[HSE06] trigonal Ga2Bi2Se5 (P-3m1, #164) (remark: doubtful: it includes the strain energy of another functional's geometry): ΔE_f = -0.36 eV per atom
[PBEsol] monoclinic MoCo2IrSi5 (Cm, #8): ΔE_f = -0.50 eV per atom